DFT results

At the r²SCAN+D4 level, Mn3O4 (trimanganese tetraoxide) (space group I4_1/amd, #141) shows a calculated E_g (direct) of 1.19 eV.
Measurements on CsCeCdSe3 (Cmcm) find a band gap of 2.4 eV (orthorhombic). According to RPBE, CsCeCdSe3 (space group Cmcm, #63) has a calculated E_g (direct) of 0.45 eV.
In experiments on In(OH)3 (Im-3), the band gap is 5.15 eV. At the G0W0@r²SCAN level, In(OH)3 (indium hydroxide) (space group R-3, #148) (geometry optimized with r2SCAN) shows a calculated E_g (direct) of 5.77 eV.
According to r²SCAN+D4, NaCeP2Se6 (space group P2_1/c, #14) has a calculated E_g (direct) of 0.98 eV.